Calculated properties

Formula	Symmetry	System	Theory	Remark	Result	measured
tetragonal Ni3WP5	P4/mmm, No. 123	-	r2SCAN+rVV10	-	computed electronic band gap 0.00 eV	-
orthorhombic SnTi6Pb5O18	Pmm2, No. 25	-	r2SCAN+rVV10	-	atomic volume 12.8 Å^3/atom	-
orthorhombic Fe2NiO4	Pmma, No. 51	-	r2SCAN+U	-	ρ 5.30 g/cm3; decomposition energy (negative if stable) 17 meV atom⁻¹	Fe2NiO4 (spinel, Fd-3m): density 5.268 g/cm³
Pd5C3Bi	P-3	-	DFT-r2SCAN	-	ρ 9.97 g/cm3; decomposition energy (negative if stable) 77 meV atom⁻¹; cohesive energy of the solid 5.12 eV atom⁻¹; DOS at the Fermi level 0.33 per eV per atom	-
orthorhombic FeCsSiO4	Pna21, No. 33	-	DFT-HSE06	-	computed electronic band gap 4.64 eV	-
W3O5	Pnnm	-	DFT-r2SCAN	-	ΔEf -1.89 eV atom⁻¹	-
Sc8CrCo15	R-3m	no spin	DFT-r2SCAN	-	B0 175 GPa	-
triclinic Al2FeTa	P-1, No. 2	-	DFT-r2SCAN	-	ΔEf -0.24 eV atom⁻¹	-
SrMn2PtTe6	P1	-	DFT-r2SCAN	-	atomic volume 31.4 Å^3/atom	-
Sr6CoRuSi	P21/m	-	DFT-r2SCAN	-	net magnetization 0.00 μ_B/atom	-
monoclinic SrB6O10	P21, No. 4	-	DFT-HSE06	-	computed minimum vertical gap between the valence and conduction bands 9.05 eV; ρ 3.81 g/cm3; decomposition energy (negative if stable) 75 meV atom⁻¹	-
YMg2O2(PO4)	P-1	-	r2SCAN+rVV10	-	ρ 3.99 g/cm3; decomposition energy (negative if stable) 98 meV atom⁻¹; cohesive energy of the solid 5.99 eV atom⁻¹	-
Ca2WAl	Pmma	-	DFT-r2SCAN	-	ΔEf -0.10 eV atom⁻¹	-
tetragonal TiCoN	P4/nmm, No. 129	-	DFT-r2SCAN	the magnetic order is undecided	net magnetization 0.58 μ_B/atom	-
Co2BPSe6	R3	-	r2SCAN+rVV10	-	ΔEf -0.33 eV atom⁻¹	-
triclinic PbNaCs4NS3	P-1, No. 2	-	DFT-r2SCAN	-	ΔEf -0.99 eV atom⁻¹	-